HSE06 on r²SCAN geometries predicts that an In atom (neighbours O at 2.05, 2.08, 2.11, 2.20 and 2.25 Å; nearest metal Zn at 3.01 Å; 4.55 Å from the defect) at an O vacancy (charge +1; the missing O was bonded to 3 In and 1 Ga; nearest metals In at 1.8 Å, Ga at 2.0 Å, In at 2.5 Å, In at 2.6 Å and Zn at 3.2 Å) in low-density a-InGaZnO4 model with ρ = 5.53 g·cm⁻³ (remark: not checked against measurements; a learned potential made the glass; this method's Ga and In couplings were 30 to 70% too small in two measured radicals; the isotropic part lacks core polarization; this form is never the stable one in HSE06) has an isotropic part of the ¹¹⁵In hyperfine tensor of 46.3 MHz, an A_min(¹¹⁵In) (hyperfine principal value of smallest magnitude) of 45.0 MHz, a middle eigenvalue of the In-115 hyperfine matrix (ordered by magnitude) of 45.5 MHz and a ¹¹⁵In hyperfine interaction along the principal axis of strongest coupling of 48.4 MHz.

r2SCAN predicts that an In atom (neighbours O at 2.15, 2.15, 2.16, 2.19, 2.25 and 2.27 Å; nearest metal Ga at 3.24 Å; 3.62 Å from the defect) at an O vacancy holding one H (charge 0; as H on metal; the missing O was bonded to 3 In and 1 Ga; nearest metals In at 1.6 Å, Ga at 2.2 Å, In at 2.3 Å, In at 3.3 Å and Ga at 3.6 Å) in amorphous In-Ga mixed oxide with a molar In-to-Ga ratio of 1:1 (remark: not checked against measurements; a learned potential made the glass; this method's Ga and In couplings were 30 to 70% too small in two measured radicals; the isotropic part lacks core polarization; this form is never the stable one in HSE06) has an isotropic part of the ¹¹⁵In hyperfine tensor of 36.0 MHz, an A_min(¹¹⁵In) (hyperfine principal value of smallest magnitude) of 33.9 MHz, a middle eigenvalue of the In-115 hyperfine matrix (ordered by magnitude) of 34.0 MHz and a ¹¹⁵In hyperfine interaction along the principal axis of strongest coupling of 40.1 MHz.

HSE06 on r²SCAN geometries gives an In atom (neighbours O at 2.08, 2.14, 2.15, 2.16, 2.19 and 2.54 Å; nearest metal In at 3.07 Å; 5.44 Å from the defect) at an O vacancy (charge +1; the missing O was bonded to 4 In; nearest metals In at 2.0 Å, In at 2.3 Å, In at 2.4 Å, In at 2.8 Å and Zn at 3.7 Å) in amorphous In-Zn mixed oxide with a molar In-to-Zn ratio of 2:1 (remark: not checked against measurements; a learned potential made the glass; the structure isn't a minimum in HSE06; it may ionize in a larger cell; this method's Ga and In couplings were 30 to 70% too small in two measured radicals; the isotropic part lacks core polarization; this form is never the stable one in HSE06) an isotropic part of the ¹¹⁵In hyperfine tensor of 59.1 MHz, an A_min(¹¹⁵In) (hyperfine principal value of smallest magnitude) of 57.0 MHz, a middle eigenvalue of the In-115 hyperfine matrix (ordered by magnitude) of 57.2 MHz and a ¹¹⁵In hyperfine interaction along the principal axis of strongest coupling of 63.1 MHz.